Computed values

wurtzite AlN co-doped with Ga (12.5% of cation sites) and Gd (12.5% of cation sites) (zero external stress, single Al₃₆Ga₆Gd₆N₄₈ SQS cell, concerted ferroelectric switching via layered hexagonal geometry) was studied in r²SCAN (remark: the same calculation in r2SCAN+rVV10 missed its lab check; real films switch at far lower fields), where its intrinsic switching field from the maximum slope of the energy path, forward equals 31.3 MV/cm and its intrinsic switching field from the maximum slope of the energy path, backward equals 31.7 MV/cm.
cation–anion codoped Pca2₁ HfO₂ (La on 3.12% of cation sites, H on 1.56% of anion sites) (cell relaxed to zero stress, single Hf₃₁LaO₆₃H SQS, all units switched together via the tetragonal structure) was studied in LDA (remark: the same calculation in r2SCAN+rVV10 missed its lab check; real films switch at far lower fields), where its intrinsic switching field from the maximum slope of the energy path, forward equals 17.9 MV/cm and its intrinsic switching field from the maximum slope of the energy path, backward equals 16.3 MV/cm.
Within LDA, Hf₀.₂₅Zr₀.₇₅O₂:Si (Pca2₁, Si on 6.25% of cation sites) (unstressed, a single quasi-random Zr₂₃Hf₇Si₂O₆₄ supercell, uniform P reversal in which polar and spacer layers trade places) (remark: the same calculation in r2SCAN+rVV10 missed its lab check; a more distorted form of the stress-free polar phase is lower; real films switch at far lower fields) is found to have an intrinsic switching field from the maximum slope of the energy path, forward of 6.8 MV/cm and an intrinsic switching field from the maximum slope of the energy path, backward of 10.3 MV/cm.
Within r²SCAN, wurtzite AlN doped with Y (8.33% of all cation sites), with the dopants filling adjacent c-planes in sequence (zero stress, Al₄₄Y₄N₄₈ supercell, homogeneous polarization switching via the layered hexagonal phase) (remark: the same calculation in r2SCAN+rVV10 missed its lab check; real films switch at far lower fields) is found to have an intrinsic switching field from the maximum slope of the energy path, forward of 30.1 MV/cm and an intrinsic switching field from the maximum slope of the energy path, backward of 30.1 MV/cm.